Simulation summary

Bi_Te in Zr2N2Te in P63/mmc, hexagonal (1 in every 6 substituted) was studied in r²SCAN, where its density of states within about 0.4 eV of the Fermi level equals 0.141 states/eV per atom.